graphite (carbon) (space group P63/mmc) was studied in rev-vdW-DF2, where its spectral reflectance at 589 nm equals 28.10 %, its real part of the complex refractive index at 589 nm equals 2.598, its imaginary refractive index (589 nm) equals 1.228 and its real part of the complex refractive index at 193 nm equals 0.921. In experiments on C (P63/mmc), the refractive index is 2.52 (graphite, at 550 nm, ellipsometry).

Within HSE06, neutral antisite In on the P sublattice (site 6 of 8) in ordered In0.125Ga0.625Al0.25P (space group Pm) (32 atoms per supercell) is found to have a calculated E_LUMO − E_HOMO of 0.000 eV.

Within EV93, the (001) surface of MnGeO3 (space group C2/c) (5.2 Å film) (remark: not the ground state) is found to have a magnetic moment per atom of 1.00 μB per atom.

Within HSE06, Al3Zn9Mo2 (space group P-3m1) is found to have a density of states N(E) averaged over approximately E_F ± 0.4 eV of 0.230 states/eV per atom.

Substitutional Ir on the Ga site in hexagonal GaInO3 (1-in-6 replacement) was studied in PBEsol, where its ΔE_sub equals 5.73 eV.

Ni2PdCo3 (space group P3m1) was studied in MACE-MPA-0 (machine-learned potential), where its C44 equals 89.33 GPa, its Hill-averaged Poisson ratio equals 0.286, its speed of sound (longitudinal, polycrystalline) equals 5.906 km s⁻¹, its transverse acoustic velocity v_T in polycrystalline form equals 3.232 km s⁻¹ and its Debye temperature Θ_D from the average sound velocity equals 471.0 K.

Ti2Mo2S5Te3 (space group P3m1) was studied in r2SCAN+rVV10, where its unit cell dimension a equals 3.377 Å and its cell parameter along the c axis equals 26.02 Å.

Substitutional In on the Sn site in SnNi2As (space group Pmmn) (1-in-8 replacement) was studied in optB88-vdW (remark: doubtful: it includes the strain energy of another functional's geometry), where its ΔE_sub equals -0.15 eV.

Within r2SCAN+SOC, Mg substituting for In in Ti2In (space group Cmcm) (1 in 12) (remark: doubtful: it includes the strain energy of another functional's geometry) is found to have a ΔE_sub of 1.15 eV.

the (101) Al3Fe2Mn surface (space group P4/mmm) (5.4-Å-thick slab) was studied in HSE06, where its density of states N(E) averaged over approximately E_F ± 0.2 eV equals 0.340 states/eV per atom, its spin polarisation in the vicinity of the Fermi level equals -17.05 % and its maximum site-projected spin moment equals 3.737 Bohr magnetons.

Substitutional Mg on the Si site in diplatinum silicide (Pt2Si) (space group I4/mmm) (1-in-8 replacement) was studied in optB86b-vdW (remark: doubtful: it includes the strain energy of another functional's geometry), where its ΔE_sub equals 0.48 eV.

Neutral antisite Cu on the Au sublattice (site 2 of 7) in CuAu14Ge (space group Amm2) (32-atom supercell, referenced to the pure elements) was studied in OFR2 (remark: doubtful: it includes the strain energy of another functional's geometry), where its defect formation energy equals 0.21 eV.

Within r2SCAN+rVV10, the (100) surface of K2PtSb2 (space group Cmcm) (10.3 Å film) (remark: doubtful: the cells may differ in a second way, such as a distortion that only some of them made, so their differences needn't come from the stated change) is found to have a calculated energy gap of 0.00 eV.

Within MACE-MPA-0 (machine-learned potential), CdNaRbO2 (space group C2/c) is found to have an enthalpy of formation of -1.27 eV/atom.

PbZn2Hf3 (space group P4/mmm) was studied in LDA, where its density of states N(E) averaged over approximately E_F ± 0.4 eV equals 0.708 states/eV per atom.

ordered ZnSe0.25S0.25Te0.5 (space group I-4) was studied in HSE06, where its m_e* equals 0.13 mₑ.

Substitutional As on the Se site (site 3 of 4) in Mo3TaS4Se4 (space group P1) (1-in-8 replacement) was studied in LDA (remark: doubtful: it includes the strain energy of another functional's geometry), where its ΔE_sub equals 1.48 eV.

Nb3TiCN3 (space group R3m) was studied in PBEsol, where its V/N equals 10.4 Å3/atom.

Within r2SCAN+rVV10, the (110) SnInZn surface (space group F-43m) (9.3-Å-thick slab) is found to have a surface energy γ of 0.64 J/m2.

Within HSE06, a neutral P vacancy (site 1 of 2) in Cs3KAu2P2 (space group Pm) (32-atom cell) (remark: doubtful: the moment doesn't fit the electron count, so bands are partly filled on this k-mesh) is found to have a calculated largest energy gap near the Fermi level of 1.099 eV, a calculated E_LUMO − E_HOMO of 0.000 eV, a total magnetic moment per cell of 0.764 Bohr magnetons and a maximum site-projected spin moment of 0.018 Bohr magnetons.

Within r2SCAN+D3(BJ), the (010) face of copper sesquioxide (Cu2O3) (space group Fdd2) (5.9-Å-thick slab) is found to have a surface energy γ of 1.56 J/m2.

AlGaBAs2P (space group C2) was studied in PET-OMAD-S (machine-learned potential), where its speed of sound (longitudinal, polycrystalline) equals 5.962 km s⁻¹, its transverse acoustic velocity v_T in polycrystalline form equals 3.353 km s⁻¹ and its Debye temperature Θ_D from the average sound velocity equals 419.4 K.

Within r2SCAN, substitutional N on the O site (site 4 of 4) in Sn3HfO8 (space group P2) (1-in-16 replacement) is found to have a ΔE_sub of 4.58 eV.

Within PBEsol, the (110) RbPS3 surface (space group Immm) (10.7-Å-thick slab) is found to have an E_vac − E_VBM of 5.18 eV.